First-principles data

| crystal | symmetry | theory | result |
|---|---|---|---|
| SrNi2Si | Pmmn | r2SCAN meta-GGA | colour CIELAB (L*) 78; colour CIELAB (a*) 1; colour CIELAB (b*) 7; colour CIELAB (C*) 7 |
| Ba2MoN3 | Cmce | HSE06 hybrid DFT | calculated band gap 0.00 eV |
| Ti6In2S | P-62m | r2SCAN meta-GGA | volume 17.4 Å³ per atom |
| LaRhAl4 | Pmma | r2SCAN meta-GGA | mean Bader charge (La) 1.27 e; mean Bader charge (Rh) -4.45 e; mean Bader charge (Al) 0.80 e |
| HfZrIrCu | F-43m | r2SCAN meta-GGA | permittivity at 633 nm (ε1) -5.5; permittivity at 633 nm (ε2) 11 |
| CaAu5 | F-43m | r2SCAN meta-GGA | interband ε2 (3 eV) 8.9; interband ε2 (5 eV) 4.2 |
| Cu3Zn5 | Cmmm | r2SCAN meta-GGA | unscreened plasma energy of free electrons 9.28 eV; least unscreened plasma energy over polarisations 9.21 eV; lowest plasmon 13.14 eV; plasmonic quality −ε1/ε2 at 633 nm 0.21; sunlight absorbed by an opaque piece 23 %; daylight through a 10 nm film 29 % |
| La2Mg16Ru | R3m | r2SCAN meta-GGA | field gradient Vzz (Ru) 16.4 ×10²¹ V/m²; field gradient's asymmetry (Ru) 0.00; quadrupole coupling size (Ru) 182 MHz; highest NQR line (Ru) 54.7 MHz |
| C13H14Cl2N2Pb | P2_1/m | r2SCAN + spin-orbit coupling | valence spin splitting 0.00 meV; valence spin splitting coefficient α 0.00 eV Å; conduction spin splitting 0.00 meV; conduction spin splitting coefficient α 0.00 eV Å |
| Bi11Sb | Cm | r2SCAN+rVV10 | elastic constant (C44) 16.9 GPa; elastic constant (C55) 16.9 GPa; elastic constant (C66) 25.7 GPa; elastic constant (C15) -10.1 GPa; elastic constant (C25) 10.5 GPa; elastic constant (C35) 0.0 GPa |
| Mg2NiZn | Imm2 | r2SCAN meta-GGA | electrons per atom (filled shells, Ni 3d) 9.1; band centre from the Fermi level (filled shells, Ni 3d) -1.63 eV; electrons per atom (filled shells, Zn 3d) 10; band centre from the Fermi level (filled shells, Zn 3d) -7.57 eV |
| TiMn3Co4 | Im-3m | r2SCAN meta-GGA | shear modulus 106 GPa; Young's modulus 268 GPa; Poisson ratio 0.26; density 7.77 g/cm³; hydrostatic bulk modulus 187 GPa; universal anisotropy index 0.24 |
| YInSn2 | I4/mmm | r2SCAN meta-GGA | interband ε2 (0.5 eV) 67; interband ε2 (0.75 eV) 54; interband ε2 (1 eV) 51; interband ε2 (1.25 eV) 47; interband ε2 (1.5 eV) 41; interband ε2 (2 eV) 39 |
| K2GeTeS2 | C2/m | r2SCAN+rVV10 | energy above hull 14 meV/atom; cohesive energy 3.41 eV/atom; density 3.10 g/cm³; formation energy with spin-orbit coupling -0.979 eV/atom |
| ZrHI3 | Ima2 | r2SCAN+rVV10 | calculated band gap 2.20 eV |
| Cu2Te2O5Cl2 | P-4 | r2SCAN+U | calculated least direct gap 2.04 eV; calculated band gap with spin-orbit coupling 2.00 eV |